Computed values

When Bi2SnTe4 (R-3m) is calculated with HSE06+D3, the calculated band gap is 0.61 eV.

When Na2LiNi3O6 (P-1) is calculated with r2SCAN+U+rVV10, the density is 4.83 g/cm³ and the energy above competing phases is 22 meV/atom.

We ran HSE06 on Mg2Ga2Se5 (P-3m1) and found that its calculated band gap is 1.38 eV.

We ran HSE06 on KLaSiO4 (Pnma) and found that its calculated band gap is 5.44 eV.

When the (1 1 0) face of TaSe4 (P4/mcc) is calculated with r2SCAN, the work function is 4.10 eV.

We ran r2SCAN on ErTi4N6 (Cmcm) and found that its volume is 10.4 Å³ per atom.

We ran LDA on the (10-17) face of Bi3Te4 (R-3m) and found that its work function is 4.34 eV.

When Sr4Sn11MoO16 (P1) is calculated with r2SCANh (remark: the magnetic order is undecided), the largest atomic moment is 0.81 μB, the magnetisation is 0.00 T and the lead of parallel spins over the best other order is -1 meV per magnetic atom.

We ran r2SCAN+rVV10 on K2SnO2 (P-1) and found that its volume is 21.2 Å³ per atom.

When a neutral N-site vacancy (VN) in antiperovskite Cr3GaN (N-rich) is calculated with PBEsol, the formation energy is 2.60 eV.

When substitutional Co on the Ga site (CoGa) in wurtzite gallium mononitride (P63mc) is calculated with r2SCAN, against HSE06's band edges, the defect's donor level, below the conduction-band bottom is 2.50 eV, the defect's acceptor level, above the valence-band top is 1.80 eV and the defect's deepest level, from the nearer band edge is 1.40 eV.

When Ti3Ge (I-4) (no spin) is calculated with r2SCAN, the formation energy is -0.49 eV per atom.